First-principles data

crystal & theory & remark & result & expt. \\
\hline
I4mm Pb2ZrTiO6(100) [perovskite (110)] on Pm-3m BaSnO3(110), fit 2 & r²SCAN+rVV10 with HSE06 band edges & - & valence-band edge of Pb2ZrTiO6 above that of BaSnO3 0.945 eV & - \\
BN/SnSe2 vdW heterojunction & HSE06 with r²SCAN's spin-orbit shift & - & theoretical energy gap of SnSe2 1.45 eV; theoretical energy gap of BN 5.65 eV & - \\
SnS2 on MgAl2S4 & r²SCAN+rVV10 with HSE06 band edges & - & conduction-band edge of SnS2 above that of MgAl2S4 -2.00 eV & - \\
Au3Sr/amorphous HfSiO4 interface & r²SCAN & a learned potential made the glass; this method failed a lab check: effective work function on HfO₂ & effective metal work function 3.77 eV & - \\
CsS(011)/ZnO(11-20) heterointerface & r²SCAN+rVV10 with HSE06 band edges & - & valence-band edge of CsS above that of ZnO 1.37 eV; conduction-band edge of CsS above that of ZnO 1.56 eV & - \\
PbF4(001)/monoclinic Ga2O3(100) heterointerface & r²SCAN+rVV10 with HSE06 band edges & - & valence-band edge of PbF4 above that of Ga2O3 -2.84 eV; conduction-band edge of PbF4 above that of Ga2O3 -3.25 eV & - \\
Fm-3m Cu(110) on R-3 ZnSnF6(01-12), fit 2 & r²SCAN+rVV10 with HSE06 band edges & this method failed a lab check: a barrier's change between two metals on one substrate & φ_Bn 0.162 eV; φ_Bp 6.16 eV & - \\
BaZrO3(110)/Ca2Ta2O7(110) stack & r²SCAN+rVV10 & - & work per unit area to separate the interface into two free surfaces 1.26 J m-2; closest atomic contact across the interface 1.96 Å; interface dipole 0.434 eV & - \\
Sb(0001)/Mg2Ge(111) stack & r²SCAN+rVV10 & - & closest atomic contact across the interface 2.90 Å; interface dipole 1.29 eV & - \\
BaAg2(011)/ZnSe(110) stack & r²SCAN+rVV10 & - & closest atomic contact across the interface 2.58 Å; interface dipole -2.49 eV & - \\
Ge/GaAs, (110) orientation, at the in-plane lattice constant of AlAs & HSE06 with spin–orbit coupling & this method failed a lab check: barrier for electrons & conduction-band edge of GaAs above that of Ge 0.0146 eV & the interface of Ge with GaAs: conduction band offset 0.27 eV (GaAs's edge is the higher) \\
WSe2(0001)/SnS2(0001) heterointerface & r²SCAN+rVV10 with HSE06 band edges & - & valence-band edge of WSe2 above that of SnS2 2.18 eV; conduction-band edge of WSe2 above that of SnS2 1.31 eV & - \\
Sb3Ru on amorphous HfSiO4 & r²SCAN with HSE06 band edges & a learned potential made the glass; doubtful & φ_Bp 3.96 eV & - \\
TiN(001) on TaN-ended TaN(11−21) (ε-TaN structure) & r²SCAN+rVV10 & - & reversible work per unit area to separate the interface into two free surfaces 2.59 J m-2; work of adhesion (limited to the metal's work of cohesion) 2.59 J m-2; wetting angle 63.0 deg; separation between the metal and substrate slabs 2.17 Å & - \\
Hg0.125Zn0.4375Cd0.4375S0.4375Te0.5625/ZnTe, (001) orientation, at the in-plane lattice constant of ZnTe & HSE06 with spin–orbit coupling & - & conduction-band edge of ZnTe above that of Hg0.125Zn0.4375Cd0.4375S0.4375Te0.5625 0.932 eV; valence-band edge of Hg0.125Zn0.4375Cd0.4375S0.4375Te0.5625 above that of ZnTe -0.182 eV; theoretical energy gap of Hg0.125Zn0.4375Cd0.4375S0.4375Te0.5625 1.24 eV; theoretical energy gap of ZnTe 1.99 eV & - \\
Ba2TiSi2O8(110)/AgAlS2(110) heterointerface & r²SCAN+rVV10 with HSE06 band edges & - & valence-band edge of Ba2TiSi2O8 above that of AgAlS2 -2.44 eV; conduction-band edge of Ba2TiSi2O8 above that of AgAlS2 0.229 eV & - \\
TiO2(100) (P42/mnm)/BeTe(100) heterointerface & r²SCAN+rVV10 with HSE06 band edges & - & valence-band edge of TiO2 above that of BeTe -2.90 eV; conduction-band edge of TiO2 above that of BeTe -1.91 eV & - \\
BiOBr/PtTe2 vdW heterojunction & r²SCAN+rVV10 with HSE06 band edges & unreliable, as it has next to no gap & conduction-band edge of BiOBr above that of PtTe2 -0.921 eV & - \\
BeAl2O4(100) covered by Pt(111) & r²SCAN+rVV10 & this method failed a lab check: a work of adhesion's change between two substrates & reversible work per unit area to separate the interface into two free surfaces 1.52 J m-2; work of adhesion (limited to the metal's work of cohesion) 1.52 J m-2; wetting angle 106 deg & - \\
NaInS2(10-14)/CaTiO3(010) stack & r²SCAN+rVV10 & - & work per unit area to separate the interface into two free surfaces 1.25 J m-2; closest atomic contact across the interface 2.29 Å; interface dipole 2.03 eV & - \\
Si(110)/Tl2PtCl6(110) heterointerface, lattice match 2 & r²SCAN+rVV10 with HSE06 band edges & - & valence-band edge of Si above that of Tl2PtCl6 1.65 eV; conduction-band edge of Si above that of Tl2PtCl6 0.206 eV & - \\
NdGa2(10-11)/Mg(10-10) stack, lattice match 3 & r²SCAN+rVV10 & - & work per unit area to separate the interface into two free surfaces 1.53 J m-2; closest atomic contact across the interface 2.62 Å; contact potential difference Φ(NdGa2) − Φ(Mg) 0.277 eV & - \\
P-4m2 InGaAs2(100) [zincblende (110)] on Pnma Sb2Se3(100) & r²SCAN+rVV10 & - & work per unit area to separate the interface into two free surfaces 0.356 J m-2; closest atomic contact across the interface 2.87 Å; interface dipole 0.626 eV & - \\
Al0.0625Ga0.9375P/GaAs0.375P0.625 on GaP(001) & HSE06 with spin–orbit coupling & - & conduction-band edge of GaAs0.375P0.625 above that of Al0.0625Ga0.9375P 0.0146 eV; valence-band edge of Al0.0625Ga0.9375P above that of GaAs0.375P0.625 -0.350 eV; theoretical energy gap of Al0.0625Ga0.9375P 2.22 eV; theoretical energy gap of GaAs0.375P0.625 1.89 eV & - \\